Crystal, Space group, Theory, Result
Ta2PtAl intermetallic, "P4mm, tetragonal", r²SCAN, average Bader volume per Ta atom 17.7 Å^3; average Bader volume per Pt atom 21.4 Å^3; average Bader volume per Al atom 8.4 Å^3
SrZn2Ge2 (strontium zinc germanide), "C2/m, monoclinic", r²SCAN, average Bader volume per Sr atom 18.9 Å^3; average Bader volume per Zn atom 16.6 Å^3; average Bader volume per Ge atom 24.6 Å^3
La3Pt2Sn4 intermetallic, "C2/m, monoclinic", r²SCAN, average Bader volume per La atom 23.8 Å^3; average Bader volume per Pt atom 27.9 Å^3; average Bader volume per Sn atom 27.9 Å^3
Ti4Mn3Ga, P4/mmm, r²SCAN, average Bader volume per Ti atom 10.6 Å^3; average Bader volume per Mn atom 17.2 Å^3; average Bader volume per Ga atom 19.0 Å^3
Y4GeS3, R-3m, r²SCAN, average Bader volume per Y atom 15.6 Å^3; average Bader volume per Ge atom 32.4 Å^3; average Bader volume per S atom 28.1 Å^3
CaMg4Zn2 intermetallic, "P4_2/mnm, tetragonal", r²SCAN, average Bader volume per Ca atom 16.7 Å^3; average Bader volume per Mg atom 11.0 Å^3; average Bader volume per Zn atom 46.9 Å^3
YZn2In2 intermetallic, "I4/mmm, tetragonal", r²SCAN, average Bader volume per Y atom 18.4 Å^3; average Bader volume per Zn atom 19.7 Å^3; average Bader volume per In atom 23.9 Å^3
KHC3O2, "P2_1/c, monoclinic", r²SCAN, average Bader volume per K atom 20.0 Å^3; average Bader volume per H atom 6.8 Å^3; average Bader volume per C atom 8.8 Å^3; average Bader volume per O atom 17.7 Å^3
Ru6Ga5Sb, Immm, r²SCAN, average Bader volume per Ru atom 16.3 Å^3; average Bader volume per Ga atom 11.0 Å^3; average Bader volume per Sb atom 14.9 Å^3
CrNiRu3, P21/m, r²SCAN, average Bader volume per Cr atom 9.5 Å^3; average Bader volume per Ni atom 10.8 Å^3; average Bader volume per Ru atom 14.5 Å^3
TaFe2B (tantalum iron boride), "Cmcm, orthorhombic", r²SCAN, average Bader volume per Ta atom 13.0 Å^3; average Bader volume per Fe atom 11.1 Å^3; average Bader volume per B atom 9.1 Å^3
Er2Al3Si2 (erbium aluminum silicide), "C2/m, monoclinic", r²SCAN, average Bader volume per Er atom 16.1 Å^3; average Bader volume per Al atom 15.9 Å^3; average Bader volume per Si atom 24.9 Å^3
Hf2CuB2 (hafnium copper boride), "Cmmm, orthorhombic", r²SCAN, average Bader volume per Hf atom 12.9 Å^3; average Bader volume per Cu atom 16.6 Å^3; average Bader volume per B atom 10.4 Å^3
MgAu12Zn6 intermetallic, "R-3, rhombohedral", r²SCAN, average Bader volume per Mg atom 5.7 Å^3; average Bader volume per Au atom 19.7 Å^3; average Bader volume per Zn atom 11.7 Å^3
MgGa2TiO6 (magnesium gallium titanium oxide), "R3, rhombohedral", r²SCAN, average Bader volume per Mg atom 4.6 Å^3; average Bader volume per Ga atom 7.2 Å^3; average Bader volume per Ti atom 6.9 Å^3; average Bader volume per O atom 12.2 Å^3
Cs3PuO4(OH)2·H2O, "P2_1/c, monoclinic", r2SCAN+U, average Bader volume per Cs atom 34.7 Å^3; average Bader volume per Pu atom 13.4 Å^3; average Bader volume per O atom 17.2 Å^3; average Bader volume per H atom 2.1 Å^3
C16H30NiO6, "P-1, triclinic", r2SCAN+rVV10, average Bader volume per Ni atom 8.5 Å^3; average Bader volume per H atom 6.3 Å^3; average Bader volume per C atom 9.0 Å^3; average Bader volume per O atom 13.9 Å^3
BaSrCu2As2 (barium strontium copper arsenide), "P-3m1, trigonal", r²SCAN, average Bader volume per Ba atom 26.6 Å^3; average Bader volume per Sr atom 18.8 Å^3; average Bader volume per Cu atom 18.3 Å^3; average Bader volume per As atom 30.0 Å^3
C25H32F6NO2PRu, "P1, triclinic", r2SCAN+rVV10, average Bader volume per N atom 13.5 Å^3; average Bader volume per H atom 6.3 Å^3; average Bader volume per Ru atom 16.2 Å^3; average Bader volume per C atom 9.6 Å^3; average Bader volume per P atom 2.2 Å^3; average Bader volume per O atom 16.2 Å^3
LaY2Ni2B2N3, "I4/mmm, tetragonal", r²SCAN, average Bader volume per La atom 18.1 Å^3; average Bader volume per Y atom 13.6 Å^3; average Bader volume per Ni atom 12.3 Å^3; average Bader volume per B atom 6.8 Å^3; average Bader volume per N atom 15.1 Å^3
C14N4Cl4F6, "P-1, triclinic", r2SCAN+rVV10, average Bader volume per C atom 7.3 Å^3; average Bader volume per N atom 16.2 Å^3; average Bader volume per Cl atom 27.3 Å^3; average Bader volume per F atom 15.1 Å^3
CaLaFeSnO6, "Pc, monoclinic", r2SCAN+U, average Bader volume per Ca atom 11.8 Å^3; average Bader volume per La atom 17.5 Å^3; average Bader volume per Fe atom 7.5 Å^3; average Bader volume per Sn atom 9.6 Å^3; average Bader volume per O atom 13.0 Å^3
Si3CCl7, "C2/c, monoclinic", r2SCAN+rVV10, average Bader volume per Si atom 5.8 Å^3; average Bader volume per C atom 18.3 Å^3; average Bader volume per Cl atom 32.8 Å^3
fluorite-type AuGa2, -, r²SCAN, average Bader volume per Au atom 24.5 Å^3; average Bader volume per Ga atom 16.1 Å^3
Y5Rh2Pt2, Cmce, r²SCAN, average Bader volume per Y atom 15.9 Å^3; average Bader volume per Rh atom 28.7 Å^3; average Bader volume per Pt atom 34.3 Å^3
ScOCl, Pmmn, r2SCAN+rVV10, average Bader volume per Sc atom 8.9 Å^3; average Bader volume per O atom 14.2 Å^3; average Bader volume per Cl atom 32.0 Å^3
Hf3Zr5N8 (hafnium zirconium nitride), "R-3m, rhombohedral", r²SCAN, average Bader volume per Hf atom 10.9 Å^3; average Bader volume per Zr atom 11.7 Å^3; average Bader volume per N atom 12.4 Å^3
C18H16B2F8N4, "P-1, triclinic", r2SCAN+rVV10, average Bader volume per C atom 9.7 Å^3; average Bader volume per H atom 5.5 Å^3; average Bader volume per B atom 1.0 Å^3; average Bader volume per N atom 13.3 Å^3; average Bader volume per F atom 15.7 Å^3
TiNbC (titanium niobium carbide), "P3m1, trigonal", r²SCAN, average Bader volume per Ti atom 10.9 Å^3; average Bader volume per Nb atom 17.7 Å^3; average Bader volume per C atom 12.2 Å^3
HfO(SO4) (hafnium oxysulfate), "C2/c, monoclinic", r²SCAN, average Bader volume per Hf atom 10.3 Å^3; average Bader volume per S atom 3.4 Å^3; average Bader volume per O atom 16.2 Å^3
Lu3AlO6 (lutetium aluminum oxide), "R-3, rhombohedral", r²SCAN, average Bader volume per Lu atom 12.1 Å^3; average Bader volume per Al atom 3.3 Å^3; average Bader volume per O atom 14.0 Å^3
CaVSeO6, "P-31c, trigonal", r²SCAN, average Bader volume per Ca atom 12.4 Å^3; average Bader volume per V atom 6.8 Å^3; average Bader volume per Se atom 6.3 Å^3; average Bader volume per O atom 13.5 Å^3